Simulation summary

r²SCAN+rVV10 run on F14 V3 (space group P2_1/c, monoclinic) (remark: the magnetic order is undecided) finished: total magnetic moment per atom = 0.1 μB per atom
r2SCAN run on Al1 Ga1 Nd1 O6 Y1 (space group P-1, triclinic) (remark: 4f moments left out) finished: total magnetic moment per atom = 0.0 μB per atom
r2SCAN run on Hf3 La2 O9 (space group P-3c1, trigonal) finished: total magnetic moment per atom = 0.0 μB per atom
r2SCAN run on Ca2Bi2O7 (space group Pnma) finished: total magnetic moment per atom = 0.0 μB per atom
PBEsol run on As3 O12 Rb1 Th2 (space group C2/c, monoclinic) finished: total magnetic moment per atom = 0.0 μB per atom
r2SCAN run on Ge2 Ir3 (space group Cmcm, orthorhombic) finished: total magnetic moment per atom = 0.0 μB per atom
r2SCAN run on As1 Pd6 Si2 (space group P-62m, hexagonal) finished: total magnetic moment per atom = 0.0 μB per atom
r2SCAN run on Na2 O9 Ti4 (space group P2_1/m, monoclinic) finished: total magnetic moment per atom = 0.0 μB per atom
r²SCAN+rVV10 run on Ge2 Mo1 O6 (space group C2/m, monoclinic) finished: total magnetic moment per atom = 0.0 μB per atom
r2SCAN run on hexagonal PtPb finished: total magnetic moment per atom = 0.0 μB per atom
r²SCAN+U run on As16 Co7 O48 Pt1 (space group C2/m, monoclinic) (remark: the magnetic order is undecided) finished: total magnetic moment per atom = 0.0 μB per atom
r2SCAN run on Ge1 Sc6 Te5 (space group C2/m, monoclinic) finished: total magnetic moment per atom = 0.0 μB per atom